Calculated properties

compound	symmetry	case	method	remark	result
CuIrMoW	Pmmm, No. 47	-	PBEsol	-	S-wave velocity of the polycrystalline material 2.644 km/s; θ$_D$ from the mean sound velocity 365.7 K
Li2HgCl4	I-42m	at 0.5 GPa	HSE06+BSE	-	exciton binding energy (lowest direct state) 1.077 eV; energy of the lowest optically active exciton 3.207 eV; refractive index at 589 nm including excitonic effects 1.942
RhRuCaP$_2$	I-4m2, No. 119	-	LAK	-	formation energy from the elements -0.96 eV atom⁻¹
RbGeO6I	P312	-	r²SCAN	-	static ε$_r$ 6.9
AgNaSe	Cmme, No. 67	-	PBEsol	-	mass per unit volume 4.350 g/cm³; average nearest-neighbor distance ⟨d$_{NN}$⟩ 2.599 Å; lattice parameter a 6.944 Å; unit-cell parameter b 8.216 Å; unit-cell edge length c 5.615 Å; average nearest-neighbor distance at the 2-coordinate Se site 2.449 Å
NiAs-type IrSb	-	+3.6% strain applied along the [1-100] axis	HSE06	without LO-TO splitting	highest Γ-point phonon frequency 191 cm⁻¹
monoclinic Al2BiSbTe4	P2/m, no. 10	lattice parameters set to Al2BiAsTe4 values	HSE06	-	DOS near E$_F$ (about ±0.2 eV) 0.344 states/eV per atom
AcRbTe$_2$	P6$_3$/mmc, No. 194	-	PBEsol	-	formation energy from the elements -1.45 eV atom⁻¹
Sn$_2$HfS$_3$Se$_3$	P3m1, No. 156	-	r²SCAN+D3(BJ)	-	computed min. direct gap 1.593 eV
Os$_2$SrO$_6$	P-31m, No. 162	-	HSE06	-	formation energy from the elements -1.31 eV atom⁻¹
Cu7Al	Fm-3m	-	HSE06	doubtful: it includes the strain energy of another functional's geometry	formation energy from the elements -0.09 eV atom⁻¹
Si$_7$C	Pmm2, No. 25	-2.4% strain applied along the [010] axis	r²SCAN	-	maximum first-shell bond length around silicon 2.370 Å; mean transverse strain ε$_{trans}$ 0.477 %
Ag$_4$PdCu	Pmmm, No. 47	-	HSE06	-	formation energy from the elements -0.03 eV atom⁻¹
gamma-germanium nitride	Fd-3m, No. 227	-	LDA	-	mean atomic volume 9.8 Å3/atom
Al$_2$Cs$_2$P$_2$S	C2/m, No. 12	biaxial ε$_∥$ = -2%, (001) plane	r²SCAN	-	mean atomic volume 27.2 Å3/atom
In$_3$Zr$_5$	Cmmm, No. 65	-	HSE12s	-	computed band-gap energy 0.00 eV
Cs2Na2STe	P4mm	-	PET-OMat-S (machine-learned potential)	-	lowest q = 0 optical phonon frequency ν$_{opt}$ (minus sign if imaginary) 42.50 cm⁻¹; mean κ$_{lat}$ (T = 300 K) 0.492 W/(m·K); 300 K lattice thermal conductivity (LTC) transverse to the c axis 0.568 W/(m·K); c-axis lattice thermal conductivity at 300 K 0.342 W/(m·K); direction-averaged lattice contribution to the thermal conductivity at 300 K with every element isotopically pure 0.493 W/(m·K)
BaBeSiO4	Cm	-	HSE06	-	formation energy from the elements -3.10 eV atom⁻¹
Cr$_2$MnSe$_4$	P-1, No. 2	-	HSEsol	doubtful	total magnetic moment per atom 0.00 Bohr magnetons per atom
InAu$_2$LaO$_4$	P-3m1, No. 164	-	PBEsol	-	B$_0$ 112 GPa
germanium selenide	R-3m, No. 166	at the lattice parameters of GeTe	LDA	-	lowest q = 0 optical phonon frequency ν$_{opt}$ (minus sign if imaginary) 44.55 cm⁻¹
RbIBr2	P63/mmc	-	PBEsol	without LO-TO splitting	highest Γ-point phonon frequency 207 cm⁻¹
Ti$_4$CN$_3$	Pmmm, No. 47	-	PET-OMat-S (machine-learned potential)	-	mean atomic volume 9.8 Å3/atom
SrBrCl	P4/mmm, No. 123	periodic 2/2 multilayer	PBEsol	-	mean κ$_{lat}$ (T = 300 K) 1.454 W/(m·K); 300 K lattice thermal conductivity (LTC) transverse to the c axis 1.559 W/(m·K); c-axis lattice thermal conductivity at 300 K 1.244 W/(m·K); direction-averaged lattice contribution to the thermal conductivity at 300 K with every element isotopically pure 1.457 W/(m·K)
ordered AlP$_{0.5}$Sb$_{0.5}$	R3m, No. 160	under an applied pressure of 2 GPa	HSE06	-	computed band-gap energy 1.04 eV
WTaS$_2$Se$_2$	P3m1, No. 156	biaxial ε$_∥$ = +2%, (0001) plane	r²SCAN+D3(BJ)	-	mean atomic volume 20.7 Å3/atom
AlHfSe	P4/nmm, No. 129	-	MACE-MPA-0 (machine-learned potential)	without LO-TO splitting	highest Γ-point phonon frequency 313 cm⁻¹
AuAgRb$_2$Se$_2$	P-6m2, No. 187	-	r²SCAN	-	formation energy from the elements -0.79 eV atom⁻¹
Pb$_4$CGe$_3$	P-4m2, No. 115	biaxial ε$_∥$ = +3%, (001) plane	rev-vdW-DF2	doubtful: the result may have an error that comes from the set-up or the analysis	lowest q = 0 optical phonon frequency ν$_{opt}$ (minus sign if imaginary) 21.32 cm⁻¹
Sn$_2$AgZnSr	I-4m2, No. 119	-	r²SCAN+D3(BJ)	-	DOS near E$_F$ (about ±0.2 eV) 0.218 states/eV per atom
CoRh$_2$Mo$_3$	P-6m2, No. 187	under an applied pressure of 8 GPa	HSE06	doubtful: the run may have ended in a false, metastable or unconverged electronic or spin state; without LO-TO splitting	highest Γ-point phonon frequency 382 cm⁻¹
calcium diantimonide	P2$_1$/m, No. 11	-	vdW-DF-cx	-	DOS near E$_F$ (about ±0.4 eV) 0.336 states/eV per atom